Computed values

La_Hf + V_O complex at the (100)-plane 180° domain wall in Pca2₁ orthorhombic HfO2, DW with no tetragonal-mode reversal or polar-layer shift, charge state +1, complex at (0, 0, 0) and (0.25, -0.25, -0.25) of the nonpolar parent, 3-coordinate O site, 51 Å² of DW per complex
functional: r2SCAN+rVV10
shortest bond of La (at its best place at the wall): 2.26 Å
Bader charge of La (at its best place at the wall): 2.11 e
shortest bond of La (in its preferred domain): 2.27 Å
Bader charge of La (in its preferred domain): 2.11 e

La_Hf + V_O complex at the (100)-plane 180° domain wall in Pca2₁ orthorhombic Hf0.5Zr0.5O2, tetragonal distortion pattern reversed, polar layers aligned, cation layers alternating along c, charge state +1, defect pair at (0, 0, 0) and (-0.25, -0.25, 0.25) in the nonpolar parent cell, 3-fold coordinated O site, wall area 51 Å² per pair
functional: r2SCAN+rVV10
shortest bond of La (at its best place at the wall): 2.24 Å
Bader charge of La (at its best place at the wall): 2.12 e
shortest bond of La (in its preferred domain): 2.26 Å
Bader charge of La (in its preferred domain): 2.11 e